DFT results

| Crystal | Symmetry | Functional | Result |
|---|---|---|---|
| YNbO₄ | Cmcm | HSE06+BSE | Eb (lowest direct exciton) 1.116 eV; energy of the first bright exciton 4.786 eV; n at 589 nm including e–h interaction 1.974 |
| Ti5Cu | P4/mmm | r²SCAN+SOC | DOS within ~0.2 eV of EF 1.097 states/eV per atom |